Calculated properties

Al2C3N3Zr8 (P-3m1, #164) / r2SCAN+SOC / density of states within about 0.4 eV of the Fermi level 0.266 states/eV per atom
(001)-oriented AgAu2Cu2Pd2 surface (C2/m, #12), 17.7 Å thick film / BEEF-vdW / density of states within about 0.2 eV of the Fermi level 0.307 states/eV per atom
Ag15BiIn4 (P4/mmm, #123), neutral Va_In (site 2 of 2), vs. pure elements, 40 atoms/cell / DFT-r2SCAN / formation energy 0.84 eV
(100)-oriented Cd2MgS2Se surface (Imm2, #44), 8.3 Å thick film / DFT-HSE06 / theoretical smallest direct gap 2.950 eV
AgAuGa2Se4 (I-4), Sn substituting for Ga (site 1 of 2), 1 in 10 / DFT-HSE06 / theoretical widest gap near the Fermi level 0.458 eV / theoretical gap between filled and empty levels 0.000 eV
Al10Hg2NbTaTi2 (Pmm2, #25), short dopant–dopant distance / r2SCAN+rVV10 / density of states within about 0.4 eV of the Fermi level 0.463 states/eV per atom
TaTi2SiC4 (P3m1) / DFT-HSE06 (remark: doubtful: it includes the strain energy of another functional's geometry) / formation energy -0.18 eV/atom
NiSi2Sr (P2_1/m, #11) / DFT-r2SCAN / density of states within about 0.4 eV of the Fermi level 0.428 states/eV per atom
MnFe8 (I4/mmm) / MEAM (force field) / shear modulus (Hill average) 83.05 GPa / Young's modulus (Hill average) 213.8 GPa / elastic constant C11 237.8 GPa / elastic constant C12 131.8 GPa / elastic constant C13 133.7 GPa / elastic constant C33 233.4 GPa
(010)-oriented CuGe2Mg2Ni surface (Ibam, #72), 18.5 Å thick film / DFT-HSE06 / work function 3.76 eV
(010)-oriented AuClCsF2 surface (C2/m, #12), 9.8 Å thick film / HSEsol / ionization potential 7.13 eV
AgAl12CuPt2Ru2 (I4mm, #107) / BEEF-vdW / density of states within about 0.4 eV of the Fermi level 0.358 states/eV per atom